First-principles data

Task: estimate the DFT-r2SCAN result for an In atom (bonded to 5 O; 2.96 Å from the defect) at an O vacancy holding two H (charge 0; as two H on metals; the missing O was bonded to 1 In and 2 Zn; nearest metals Zn at 1.9 Å, In at 2.1 Å, Zn at 2.1 Å, Zn at 2.8 Å and Zn at 3.0 Å) in amorphous oxide with a metal composition of In:Ga:Zn = 5:1:6 (remark: not checked against measurements; a learned potential made the glass; includes a lasting rearrangement of the glass; with the core hole its sign may differ).
Answer: initial-state In 1s binding-energy shift (relative to its element's mean in the defect-free film) 0.01 eV and initial-state In 1s binding-energy shift (relative to the same atom without the defect) 0.14 eV

Q: What does DFT-r2SCAN give for an In atom (bonded to 4 O; to 5 O without the defect; 2.69 Å from the defect) at an O vacancy holding one H (charge +1; as H on metal; the missing O was bonded to 2 In and 1 Ga; nearest metals Ga at 2.0 Å, In at 2.3 Å, In at 2.7 Å, Zn at 3.7 Å and Ga at 3.8 Å) in amorphous oxide with a metal composition of In:Ga:Zn = 10:1:1 (remark: not checked against measurements; a learned potential made the glass; without the cell's charged background, about 0.2 eV higher per unit of positive charge; with the core hole its sign may differ)?
A: The initial-state In 1s binding-energy shift (relative to its element's mean in the defect-free film) is 0.38 eV and the initial-state In 1s binding-energy shift (relative to the same atom without the defect) is 0.30 eV.

Task: estimate the DFT-r2SCAN result for an In atom (bonded to 5 O and 1 H; to 6 O without the defect; 2.03 Å from the defect) at an O vacancy holding two H (charge +2; as one H on metal and a hydroxyl; the missing O was bonded to 3 In and 1 Zn; nearest metals Zn at 1.8 Å, In at 2.2 Å, In at 2.3 Å, In at 2.8 Å and In at 3.0 Å) in amorphous In-Zn-O with In:Zn = 1:1 (remark: not checked against measurements; a learned potential made the glass; without the cell's charged background, about 0.2 eV higher per unit of positive charge; with the core hole its sign may differ).
Answer: initial-state In 1s binding-energy shift (relative to its element's mean in the defect-free film) 0.53 eV and initial-state In 1s binding-energy shift (relative to the same atom without the defect) 0.42 eV

Q: What does DFT-r2SCAN give for an In atom (bonded to 5 O; 2.80 Å from the defect) at interstitial H (charge +1; as a hydroxyl; nearest metals Ga at 2.4 Å, Ga at 2.4 Å, In at 2.8 Å, In at 2.9 Å and Ga at 3.0 Å) in amorphous In-Ga oxide (In:Ga = 1:1) (remark: not checked against measurements; a learned potential made the glass; includes a lasting rearrangement of the glass; without the cell's charged background, about 0.2 eV higher per unit of positive charge; with the core hole its sign may differ)?
A: The initial-state In 1s binding-energy shift (relative to its element's mean in the defect-free film) is 0.16 eV and the initial-state In 1s binding-energy shift (relative to the same atom without the defect) is 0.31 eV.

Task: estimate the DFT-r2SCAN result for an In atom (bonded to 5 O; 3.96 Å from the defect) at an O vacancy (charge +2; the missing O was bonded to 3 In; nearest metals In at 2.3 Å, In at 2.5 Å, In at 3.0 Å, In at 3.6 Å and In at 3.7 Å) in amorphous In-Zn-O with In:Zn = 5:1 (remark: not checked against measurements; a learned potential made the glass; includes a lasting rearrangement of the glass; without the cell's charged background, about 0.2 eV higher per unit of positive charge; with the core hole its sign may differ).
Answer: initial-state In 1s binding-energy shift (relative to its element's mean in the defect-free film) -0.19 eV and initial-state In 1s binding-energy shift (relative to the same atom without the defect) -0.16 eV

Task: estimate the DFT-r2SCAN result for an In atom (with a share of the trapped electrons; neighbours O at 2.17, 2.22, 2.24, 2.31 and 2.31 Å; nearest metal Ga at 2.66 Å; 3.66 Å from the defect) at interstitial H (charge -1; as a hydroxyl; nearest metals Ga at 2.4 Å, Ga at 2.6 Å, Ga at 2.7 Å, Ga at 2.7 Å and Ga at 2.8 Å) in amorphous In-Ga oxide (In:Ga = 1:5) (remark: not checked against measurements; a learned potential made the glass; metals trap two of the electrons, and in HSE06 such forms are almost never as stable as charge +1; without the cell's charged background, about 0.2 eV higher per unit of positive charge; with the core hole its sign may differ).
Answer: initial-state In 1s binding-energy shift (relative to its element's mean in the defect-free film) 0.11 eV and initial-state In 1s binding-energy shift (relative to the same atom without the defect) -0.04 eV

Q: What does DFT-r2SCAN give for an In atom (bonded to 6 O; 3.15 Å from the defect) (the higher in shift of 2 such) at interstitial H (charge -1; as a hydroxyl; nearest metals Zn at 2.5 Å, In at 2.7 Å, Zn at 2.7 Å, Zn at 2.8 Å and In at 3.1 Å) in amorphous oxide with a metal composition of In:Ga:Zn = 2:1:3 (remark: not checked against measurements; a learned potential made the glass; metals trap two of the electrons, and in HSE06 such forms are almost never as stable as charge +1; includes a lasting rearrangement of the glass; without the cell's charged background, about 0.2 eV higher per unit of positive charge; with the core hole its sign may differ)?
A: The initial-state In 1s binding-energy shift (relative to its element's mean in the defect-free film) is -0.25 eV and the initial-state In 1s binding-energy shift (relative to the same atom without the defect) is 0.06 eV.

Q: What does DFT-r2SCAN give for an In atom (neighbours O at 2.05, 2.08, 2.12, 2.17 and 2.18 Å; nearest metal In at 3.25 Å; 2.64 Å from the defect) at an O vacancy (charge +2; the missing O was bonded to 4 In; nearest metals In at 2.5 Å, In at 2.6 Å, In at 2.7 Å, In at 2.8 Å and Ga at 2.9 Å) in amorphous In-Ga oxide (In:Ga = 3:1) (remark: not checked against measurements; a learned potential made the glass; without the cell's charged background, about 0.2 eV higher per unit of positive charge; with the core hole its sign may differ)?
A: The initial-state In 1s binding-energy shift (relative to its element's mean in the defect-free film) is 0.11 eV and the initial-state In 1s binding-energy shift (relative to the same atom without the defect) is 0.46 eV.

Q: What does DFT-r2SCAN give for an In atom (with a share of the trapped electrons; neighbours O at 2.06, 2.11 and 2.13 Å; nearest metal Ga at 2.64 Å; 5.34 Å from the defect) at interstitial H (charge -1; as a hydroxyl; nearest metals In at 2.5 Å, In at 2.7 Å, In at 2.7 Å, In at 2.7 Å and In at 2.8 Å) in amorphous In-Ga-O with In:Ga = 2:1 (remark: not checked against measurements; a learned potential made the glass; metals trap two of the electrons, and in HSE06 such forms are almost never as stable as charge +1; includes a lasting rearrangement of the glass; without the cell's charged background, about 0.2 eV higher per unit of positive charge; with the core hole its sign may differ)?
A: The initial-state In 1s binding-energy shift (relative to its element's mean in the defect-free film) is 0.46 eV and the initial-state In 1s binding-energy shift (relative to the same atom without the defect) is 0.69 eV.

Q: What does DFT-r2SCAN give for an In atom (neighbours O at 2.05, 2.07, 2.08, 2.13 and 2.24 Å; nearest metal Ga at 3.09 Å) in amorphous oxide with a metal composition of In:Ga:Zn = 3:1:1 (defect-free, melt-quenched sample 8) (remark: not checked against measurements; a learned potential made the glass)?
A: The initial-state In 1s binding-energy shift (relative to its element's mean in the defect-free film) is -0.11 eV.

Q: What does DFT-r2SCAN give for an In atom (bonded to 5 O; 3.53 Å from the defect) at an O vacancy holding one H (charge -1; as H on metal; the missing O was bonded to 1 In, 1 Ga and 1 Zn; nearest metals Ga at 1.8 Å, Zn at 2.5 Å, In at 2.6 Å, Zn at 3.0 Å and In at 3.5 Å) in amorphous In-Ga-Zn oxide (In:Ga:Zn = 4:2:3) (remark: not checked against measurements; a learned potential made the glass; it may ionize in a larger cell; metals trap two of the electrons, and in HSE06 such forms are almost never as stable as charge +1; without the cell's charged background, about 0.2 eV higher per unit of positive charge; with the core hole its sign may differ)?
A: The initial-state In 1s binding-energy shift (relative to its element's mean in the defect-free film) is -0.01 eV and the initial-state In 1s binding-energy shift (relative to the same atom without the defect) is 0.10 eV.

Q: What does DFT-r2SCAN give for an In atom (bonded to 5 O; to 6 O without the defect; 2.45 Å from the defect) at an O vacancy (charge 0; the missing O was bonded to 3 In and 1 Zn; nearest metals In at 2.0 Å, In at 2.1 Å, In at 2.5 Å, Zn at 2.8 Å and In at 3.0 Å) in amorphous In-Zn-O with In:Zn = 2:1 (remark: not checked against measurements; a learned potential made the glass; it may ionize in a larger cell; with the core hole its sign may differ)?
A: The initial-state In 1s binding-energy shift (relative to its element's mean in the defect-free film) is 0.40 eV and the initial-state In 1s binding-energy shift (relative to the same atom without the defect) is 0.11 eV.

Task: estimate the DFT-r2SCAN result for an In atom (with a share of the trapped electrons; neighbours O at 2.16, 2.18, 2.19 and 2.27 Å; nearest metal In at 2.83 Å; 2.3 Å from the defect) at an O vacancy holding one H (charge -1; as H on metal; the missing O was bonded to 3 In and 1 Zn; nearest metals In at 1.9 Å, Zn at 2.2 Å, In at 2.3 Å, In at 2.5 Å and Ga at 3.2 Å) in amorphous In-Ga-Zn oxide (In:Ga:Zn = 4:1:1) (remark: not checked against measurements; a learned potential made the glass; it may ionize in a larger cell; metals trap two of the electrons, and in HSE06 such forms are almost never as stable as charge +1; without the cell's charged background, about 0.2 eV higher per unit of positive charge; with the core hole its sign may differ).
Answer: initial-state In 1s binding-energy shift (relative to its element's mean in the defect-free film) 0.02 eV and initial-state In 1s binding-energy shift (relative to the same atom without the defect) -0.23 eV

Q: What does DFT-r2SCAN give for an In atom (bonded to 5 O; to 6 O without the defect; 3.87 Å from the defect) at an O vacancy holding one H (charge -1; as H on metal; the missing O was bonded to 1 In, 1 Ga and 2 Zn; nearest metals Ga at 1.8 Å, Zn at 2.1 Å, In at 2.4 Å, Zn at 2.7 Å and Ga at 3.2 Å) in amorphous oxide with a metal composition of In:Ga:Zn = 3:2:1 (remark: not checked against measurements; a learned potential made the glass; it may ionize in a larger cell; metals trap two of the electrons, and in HSE06 such forms are almost never as stable as charge +1; without the cell's charged background, about 0.2 eV higher per unit of positive charge; with the core hole its sign may differ)?
A: The initial-state In 1s binding-energy shift (relative to its element's mean in the defect-free film) is 0.38 eV and the initial-state In 1s binding-energy shift (relative to the same atom without the defect) is 0.39 eV.

Q: What does DFT-r2SCAN give for an In atom (bonded to 6 O; 3.90 Å from the defect) at an O vacancy holding one H (charge -1; as H on metal; the missing O was bonded to 2 In, 1 Ga and 1 Zn; nearest metals In at 1.7 Å, Zn at 2.2 Å, Ga at 2.3 Å, In at 3.1 Å and Ga at 3.4 Å) in amorphous oxide with a metal composition of In:Ga:Zn = 2:3:1 (remark: not checked against measurements; a learned potential made the glass; it may ionize in a larger cell; metals trap two of the electrons, and in HSE06 such forms are almost never as stable as charge +1; without the cell's charged background, about 0.2 eV higher per unit of positive charge; with the core hole its sign may differ)?
A: The initial-state In 1s binding-energy shift (relative to its element's mean in the defect-free film) is 0.04 eV and the initial-state In 1s binding-energy shift (relative to the same atom without the defect) is -0.04 eV.

Q: What does DFT-r2SCAN give for an In atom (with a share of the trapped electrons; neighbours O at 2.13, 2.24, 2.25 and 2.31 Å; nearest metal Ga at 2.78 Å; 2.2 Å from the defect) at an O vacancy (charge 0; the missing O was bonded to 3 Ga; nearest metals Ga at 1.5 Å, In at 2.2 Å, Ga at 2.8 Å, Ga at 2.9 Å and Ga at 3.4 Å) in amorphous In-Ga-O with In:Ga = 1:2 (remark: not checked against measurements; a learned potential made the glass; with the core hole its sign may differ)?
A: The initial-state In 1s binding-energy shift (relative to its element's mean in the defect-free film) is 0.01 eV and the initial-state In 1s binding-energy shift (relative to the same atom without the defect) is -0.52 eV.